orthorhombic Zn3BeSe2Te2 (space group Pmm2, #25), pressure: 4.5 GPa | r2SCAN meta-GGA | average volume per atom 22.6 A^3/atom